DFT results

Calculations on osmium on the aluminum sublattice at the γ_us configuration for (111) slip by 1/6[11-2] in Al (space group Fm-3m) with RPBE on r²SCAN geometries (remark: not checked against measurements) yield a segregation energy (on the site nearest the fault plane, negative if bound) of 0.149 eV and a segregation energy (on the lowest site near the fault, negative if bound) of -0.056 eV.

With r²SCAN+rVV10 on rescaled rev-vdW-DF2 geometries, we obtain for Ni-terminated δ-Ni2Si(100) with P substituted for one first-layer Ni atom (axes b < a < c) (remark: the same calculation in rev-vdW-DF2 missed its lab check on pure metals; metastable, as the impurity lies lower away from the site) a segregation energy (from the like site 4.4 Å deep, negative if this site is favored) of -2.72 eV.

With HSE06 on r²SCAN geometries, we obtain for S on C's site at the coherent twin boundary on (111) in SiC (space group F-43m) (a rotation twin, charge 0) (remark: not checked against measurements; the reference site may not be converged; the charge may not stay on the guest) a segregation energy (on the site nearest the fault plane, negative if bound) of 0.458 eV and a segregation energy (on the lowest site near the fault, negative if bound) of 0.174 eV.

Calculations on N on Ge's site at the coherent twin boundary on (111) in Ge (space group Fd-3m) (charge +1) with PBEsol on rescaled r²SCAN geometries (VASP) (remark: not checked against measurements) yield a segregation energy (on the site nearest the fault plane, negative if bound) of -0.042 eV and a segregation energy (on the lowest site near the fault, negative if bound) of -0.042 eV.

With r2SCAN meta-GGA, we obtain for Cl substituting for Cu at an intrinsic stacking fault (ISF) on (111) in Cu (space group Fm-3m) (remark: not checked against measurements) a segregation energy (on the site nearest the fault plane, negative if bound) of -0.130 eV.

Calculations on Li in an interstitial site at the coherent twin boundary with (111) twin plane in GaAs (space group F-43m) (a rotation twin, charge +1) with r²SCAN (VASP) (remark: not checked against measurements; uncertain by about 0.005 eV from the potential step across the fault) yield a segregation energy (on the lowest site in the fault, negative if bound, from the side of the polar fault on which the guest's energy is lower) of -0.014 eV.

With r²SCAN+rVV10 on rescaled rev-vdW-DF2 geometries, we obtain for P in place of one Rh atom 0.5 Å below the Si-terminated MnP-type RhSi(011) surface (axes b < a < c, P relaxes off the site) (remark: the same calculation in rev-vdW-DF2 missed its lab check on pure metals; reference state: a whole plane shifted sideways, so it may depend on the slab's size) a segregation energy (from the like site 3.3 Å deep, negative if this site is favored) of -1.41 eV.

Calculations on cobalt on a zinc site at a coherent twin boundary (CTB) on (111) in ZnSe (space group F-43m) (a rotation twin, charge 0) with HSE06 on r²SCAN geometries (remark: not checked against measurements) yield a segregation energy (on the site nearest the fault plane, negative if bound) of 0.011 eV and a segregation energy (on the lowest site near the fault, negative if bound) of 0.000 eV.

Calculations on N in an interstitial site at the coherent twin boundary with (111) twin plane in Ru (space group Fm-3m) with r2SCAN meta-GGA (remark: not checked against measurements) yield a segregation energy (on the lowest site in the fault, negative if bound) of 0.888 eV and a segregation energy (on the lowest site near the fault, negative if bound) of 0.053 eV.

Calculations on Li on Ta's site at the coherent twin boundary on (112) in Ta (space group Im-3m) (after sliding sideways from the ideal structure) with RPBE on r²SCAN geometries (remark: not checked against measurements; the reference site may not be converged) yield a segregation energy (on the site nearest the fault plane, negative if bound) of -0.066 eV and a segregation energy (on the lowest site near the fault, negative if bound) of -0.166 eV.

With PBEsol on rescaled r²SCAN geometries (VASP), we obtain for Bi_Si at the (111) extrinsic stacking fault in Si (space group Fd-3m) (charge +1) (remark: not checked against measurements) a segregation energy (on the site nearest the fault plane, negative if bound) of 0.009 eV and a segregation energy (on the lowest site near the fault, negative if bound) of -0.068 eV.

Calculations on germanium on the iridium sublattice at the γ_us configuration for (111) slip by 1/6[11-2] in Ir (space group Fm-3m) with r2SCAN meta-GGA (remark: not checked against measurements) yield a segregation energy (on the site nearest the fault plane, negative if bound) of -0.254 eV and a change in the fault energy per 1% of sites (estimated for a dilute random solution) of -15.4 mJ/m².

With RPBE on rescaled rev-vdW-DF2 geometries, we obtain for C substituting for one Si atom at a depth of 1.5 Å in Si-terminated CoSi2(111) (remark: the same calculation in rev-vdW-DF2 missed its lab check on pure metals; the thin clean slab is slightly more stable with its upper planes slid; a whole plane shifted sideways, so it may depend on the slab's size; reference state: a whole plane shifted sideways, so it may depend on the slab's size) a segregation energy (from the like site 6.1 Å deep, negative if this site is favored) of -0.08 eV.

Calculations on C interstitial at the (0001) I2 stacking fault in Ti (space group P6_3/mmc) with PBEsol on r²SCAN geometries (remark: not checked against measurements; may be too low, as whole planes slid) yield a segregation energy (on the lowest site in the fault, negative if bound) of -0.171 eV.

Calculations on Tl on Al's site at the I1 stacking fault on (0001) in AlN (space group P63mc) (charge 0) with r2SCAN meta-GGA (remark: not checked against measurements) yield a segregation energy (on the site nearest the fault plane, negative if bound) of -0.129 eV, a segregation energy (on the lowest site near the fault, negative if bound) of -0.202 eV and a change in the fault energy per 1% of sites (estimated for a dilute random solution) of -3.4 mJ/m².

Calculations on Zn on Ga's site at the prismatic stacking fault on (11-20) in GaN (space group P63mc) (with a shift of 1/2[1-101], charge -1) with HSE06 on r²SCAN geometries (remark: not checked against measurements) yield a segregation energy (on the site nearest the fault plane, negative if bound) of -0.134 eV.

With HSE06 on r²SCAN geometries, we obtain for nitrogen on an arsenic site at an antiphase domain boundary lying on (110) in InAs (space group F-43m) (after sliding sideways from the ideal structure, charge 0) (remark: not checked against measurements; the reference site may not be converged) a segregation energy (on the site nearest the fault plane, negative if bound) of 0.215 eV and a segregation energy (on the lowest site near the fault, negative if bound) of -0.180 eV.

With BEEF-vdW on rescaled rev-vdW-DF2 geometries, we obtain for Ti in place of one Si atom 0.6 Å below the Co/Si-terminated CoSi(100) surface (remark: the same calculation in rev-vdW-DF2 missed its lab check on pure metals) a segregation energy (from the like site 4.4 Å deep, negative if this site is favored) of -0.23 eV.

Calculations on zirconium on the molybdenum sublattice at the γ_us configuration for (112) slip by 1/2[11-1] in Mo (space group Im-3m) with PBEsol on r²SCAN geometries (remark: not checked against measurements) yield a segregation energy (on the site nearest the fault plane, negative if bound) of -0.264 eV.

Calculations on Se substituting for Sb at an intrinsic stacking fault (ISF) on (111) in AlSb (space group F-43m) (charge +1) with HSE06 on r²SCAN geometries (VASP) (remark: not checked against measurements; uncertain by about 0.005 eV from the potential step across the fault) yield a segregation energy (on the site nearest the fault plane, negative if bound, from the side of the polar fault on which the guest's energy is lower) of 0.003 eV and a segregation energy (on the lowest site near the fault, negative if bound, from the side of the polar fault on which the guest's energy is lower) of 0.001 eV.

With r2SCAN meta-GGA, we obtain for aluminum on the gold sublattice at the γ_us configuration for (111) slip by 1/6[11-2] in Au (space group Fm-3m) (remark: not checked against measurements) a segregation energy (on the site nearest the fault plane, negative if bound) of -0.021 eV and a change in the fault energy per 1% of sites (estimated for a dilute random solution) of -2.5 mJ/m².

Calculations on Na on Zn's site at the prismatic stacking fault on (11-20) in ZnO (space group P63mc) (with a shift of 1/2[1-101], charge -1) with PBEsol on r²SCAN geometries (remark: not checked against measurements) yield a segregation energy (on the site nearest the fault plane, negative if bound) of -0.131 eV.

With PBEsol on r²SCAN geometries, we obtain for selenium on the rhodium sublattice at the γ_us configuration for (111) slip by 1/6[11-2] in Rh (space group Fm-3m) (remark: not checked against measurements) a segregation energy (on the site nearest the fault plane, negative if bound) of -0.325 eV.

With r2SCAN meta-GGA, we obtain for osmium on a silver site at a coherent twin boundary (CTB) on (111) in Ag (space group Fm-3m) (remark: not checked against measurements) a segregation energy (on the site nearest the fault plane, negative if bound) of 0.050 eV and a segregation energy (on the lowest site near the fault, negative if bound) of 0.024 eV.